DFT results

crystal; symmetry; system; theory; magnetic moment per atom [Bohr magnetons per atom]
Mo2CaO4; I4_1/amd; +2.4% strain applied along the [100] axis; DFT-PBEsol; 0.00
ZnFeLa2O6; R-3; under an applied pressure of 5 GPa; hybrid DFT (HSE06); 0.20
GaV3O8; Cm; -1.2% strain applied along the [010] axis; hybrid DFT (HSE06); 0.17
1T-vanadium ditelluride; -; -; TM; 0.40
VAu7; Fm-3m; on the lattice of VRh7; r²SCAN+rVV10; 0.44
Mn2Fe3; Fmmm; at 6 GPa; HSE12s; 3.56
Mn2ScSi2; I4/mmm; -; MVS; 0.96
GaCr; Cmcm; -; DFT (LDA); 0.29
CoSrF6; R-3m; +2.25% strain applied along the [1-100] axis; DFT-PBEsol; 0.12
Mn2Cd2SeTe3; P3m1; fixed Cd2Zn2SeTe3 cell; hybrid DFT (HSE06); 1.25
GeCu2O4; Fddd; -; DFT (r2SCAN); 0.00
CrHf2N3; Immm; +1.5% isotropic strain within the (001) plane; hybrid DFT (HSE06); 0.47
RuLu2LiO6; P2_1/c; -; HISS; 0.30
Ru2Si3; I4/mmm; -; DFT (LDA); 0.00
Zr2VW; R-3m; -; DFT (LDA); 0.00
CoFeEuP2; I-4m2; -; DFT-PBEsol; 1.36